Simulation summary

MgCu$_{6}$Zn$_{6}$ in #191, (10$\bar{1}$1)-oriented surface, 7.6 Å slab; r2SCAN; WF: 4.5 eV
Pd$_{2}$Sn in #189, (10$\bar{1}$0)-oriented surface, 6.4 Å slab; PBEsol; WF: 4.7 eV
RhAg$_{2}$Zn$_{5}$ in #139, (100)-oriented surface, 7.8 Å slab; r2SCAN; WF: 4.4 eV
PtTe$_{5}$ in #10, (100)-oriented surface, 10.2 Å slab; r2SCAN+SOC; WF: 4.9 eV
NbNi$_{2}$, (001) thin film, thickness t ≈ 11 Å (ordered-cell indices), Ti substitution at the outermost Nb sites; r2SCAN; WF: 4.4 eV
Ca2PtAu in Amm2, (010) surface, 3.9 Å film; HSE06; WF: 2.6 eV
Pt$_{3}$SSe$_{3}$Te$_{2}$ in #8, (010)-oriented surface, 5.8 Å slab; HSE06 (remark: doubtful: this k-mesh is coarse for a metal); WF: 5.0 eV
Ni$_{2}$CuAl$_{4}$ in #166, (11$\bar{2}$0)-oriented surface, 8.1 Å slab; PBEsol; WF: 4.6 eV
full-Heusler TiPd$_{2}$Sn, (110)-oriented surface, 4.5 Å slab; PBEsol; WF: 4.4 eV
Au$_{2}$GeBi$_{2}$ in #2, (010)-oriented surface, 6.0 Å slab; vdW-DF3-opt1; WF: 4.5 eV
Fe$_{3}$Co$_{4}$, (001) thin film, approx. thickness: 10 Å, orientation: {100} (parent cubic basis); LDA; WF: 4.5 eV
NpAu$_{2}$Si$_{2}$ in #139, (100)-oriented surface, 4.2 Å slab; HSE06 (remark: doubtful); WF: 4.3 eV
Ag$_{3}$Sn, (100) thin film, t$_{film}$ ≈ 9 Å, surface ∥ parent {11-20}_hex, Cu replacing the outermost Ag; N12; WF: 4.0 eV
Ag$_{2}$Te$_{3}$ in #71, (001)-oriented surface, 14.9 Å slab; PBEsol; WF: 4.9 eV
Rh$_{5}$Cu in #12, (100)-oriented surface, 11.9 Å slab; HSE06; WF: 4.3 eV
Pt$_{5}$In, (010) thin film, roughly 12 Å in thickness, outermost Pt sites occupied by Ni; r2SCAN (remark: doubtful); WF: 4.4 eV